ScCp2Cl adsorbed on Al/Sc-terminated Al3Sc(111) precovered with 10.3 H per nm², 2.03 nm² cell by rev-vdW-DF2 -> shortest Cl–Sc bond length between adsorbate and surface 2.61 Å, max. Sc-C bond length (adsorbate) 2.49 Å, maximum C–C bond distance in the adsorbate 1.42 Å, Sc–Cl bond distance in the adsorbate 2.50 Å